amorphous InGaZnO4, Ga atom (neighbours O at 1.83, 1.86, 1.87, 2.04 and 2.06 Å; nearest metal Ga at 2.82 Å), defect-free, quenched sample 3 by HSE06 ΔSCF on r2SCAN geometries (remark: not checked against measurements; a learned potential made the glass) -> ΔBE(Ga 2p) relative to the Ga mean in the defect-free film -0.24 eV